{"compound": "manganese aluminum boride Mn2AlB4", "space_group": "Immm", "method": "r²SCAN", "magnetic moment [μB per atom]": 0.00}